Computed values

Σ77 (645)[11-2] symmetric tilt grain boundary in fcc Cu | r2SCAN + Landauer transport (remark: this method missed its lab check) | ASR (area-specific resistance): 0.197 fΩ m² | average probability of electron reflection: 18.0 % | ballistic Landauer conductance per unit area: 0.9164 ×10¹⁵ S/m²
interstitial H in amorphous Ga-Zn oxide (Ga:Zn = 1:2), 156-atom sample no. 6 | r2SCAN (remark: a learned potential made the glass; not checked against measurements; the RPA puts such levels lower in energy) | position of the (+1/-1) defect level below the bottom of the conduction band (energetically most favourable site for each charge, hydride centres only at -1): -0.40 eV | depth of the thermodynamic transition level ε(+1/-1) below the CBM, using the most stable site for each charge: -0.40 eV
wurtzite GaN doped with Si (12.5% of cation sites), charge-compensated by cation vacancies (4.17% of cation sites), zero external stress, single Ga40Si6N48 SQS cell, concerted ferroelectric switching via layered hexagonal geometry | r2SCAN+rVV10 | mean anion travel with respect to the cation sublattice: 1.262 Å | effective charge of an anion over its travel: -2.98 e
Au (Fm-3m), Cr on Au's site | r2SCAN (remark: the same calculation in PBEsol missed its lab check) | relaxation volume: -1.8 Å³ | strain derivative of the formation energy under tensile biaxial strain in the (111) plane: 9 meV/% | strain derivative of the defect formation energy under uniaxial tension along [100]: 1 meV/%
an O vacancy holding one H in amorphous Ga2O3, charge -1, with H bonded to Ga at 1.52 Å, and 2.39 Å from the nearest O | r2SCAN (remark: a learned potential made the glass; this method's wavenumbers just missed their lab check) | highest H vibrational frequency in the harmonic approximation: 2074 1/cm | Bader net charge on hydrogen: -0.35 e
surface-fluorinated wurtzite ZnO(0001) bearing 5.6 × 10¹⁴ bridging F/cm², after adsorption of 0.9 × 10¹⁴ HF molecules/cm², 1.08 nm² supercell | r2SCAN+rVV10 (remark: a rebuilt layer, which a real surface needn't reach; from a provisional projection; the polar slab has an unscreened field) | mean ICOHP per H–O bond, added H with 1 O neighbours: -9.32 eV | avg. H-O bond order from ICOBI, added H on 1 O: 0.80
bare Si(100), with buckled dimers (p(2×2)) versus methylated amorphous SiO2 (a model of SiOCH), with 2.8 Si-CH3 and 1.4 OH per nm², initial uptake of AsH3 with no inhibitor, precursor supplied at 10 Pa | transition-state theory on r2SCAN+rVV10 (no better than guessing on published processes) (remark: this method missed its lab check on sticking probabilities; first steps on ideal surfaces, not a film's selectivity; one patch of a glass that a learned potential made; the slab may have a lower form; this approach missed its lab check on selectivity) | rate of uptake on bare silicon normalised to that on SiOCH (log10 of the ratio, 400 °C): 20.3 | rate of uptake on bare silicon normalised to that on SiOCH (log10 of the ratio, 500 °C): 17.2
amorphous WO3 with 4.1 OH per nm² (a model of tungsten's native oxide), carrying the product of O-H* + MoO2Cl2 → O-MoO2Cl* + HCl, reaction MoO2Cl* + H2 → MoHO2* + HCl, surface cell area 1.46 nm² | r2SCAN+rVV10 (remark: not checked against measurements; a lower path may exist; one patch of a glass that a learned potential made; the precursor's own reaction is doubtful) | ΔE‡ (from the adsorbed state): 1.36 eV | ΔE_TS (vs. separated reactants): 1.33 eV
F⁻ + CH3OCHF⁺ ion-pair channel of gas-phase CHF2OCH3 under electron impact, parent molecule: difluoromethyl methyl ether | CCSD(T)//ωB97X-D3(BJ) (remark: not checked against measurements) | thermodynamic threshold energy at 0 K: 8.79 eV
hafnium tetraiodide (C2/c) | r2SCAN+rVV10//rev-vdW-DF2 (remark: has imaginary modes; on a k-mesh that can miss the band edges) | calculated E_g: 2.36 eV
Ir (Fm-3m), under a constant hydrostatic tension of 2 GPa, in tension along [100], other stresses relaxed, stress and strain counted from the hydrostatic state | PBEsol | true tensile stress σ at ε = 1%: 4.86 GPa | true tensile stress σ at ε = 2.5%: 11.9 GPa | true tensile stress σ at ε = 5%: 22.5 GPa | true tensile stress σ at ε = 7.5%: 31.6 GPa | true tensile stress σ at ε = 10%: 38.9 GPa
ligand-exchange pathway from B(CH3)3 + Zn(C2H5)2 to B(CH2CH3)(CH3)2 + Zn(C2H5)(CH3) in the gas phase | ωB97X-D3(BJ) | TS entropy at 298 K and 1 bar relative to separated reactants (singlet pathway, step 2 of 2): -203.1 J/(mol K) | ZPE correction to the TS enthalpy relative to the isolated reactants (singlet surface, step 2 of 2): 9.9 kJ/mol